Compound, Space group, System, Method, Remark, Result
gas-phase reaction Al(iPr-amd)(CH3)2 → Al(CH3CH(CH2)NC(CH3)NCH(CH3)CH3)(CH3) + CH4, -, "iPr-amd: N,N'-diisopropylacetamidinate", ωB97M(2)//PBE0-D3(BJ), the same calculation in ωB97M-V missed its lab check on main-group barriers, "ΔH‡(298 K), single step 288.1 kJ/mol"
tantalum nitride, P-6m2, "freestanding (0001) thin film (t = 0.43 nm), 3 atomic layers, Ta-terminated on both sides, T = 300 K, transport along [11-20]", PBEsol + non-self-consistent spin-orbit coupling on rescaled r²SCAN geometries, not checked against measurements; functionals differ widely on its moments, ballistic Landauer conductance per width 8.42 G₀/nm; ballistic conductance per unit area 1.51 ×10¹⁵ S/m²; Sharvin conductance per unit area relative to the bulk value 79.7; conductivity normalised by its bulk value at the same constant τ 66.3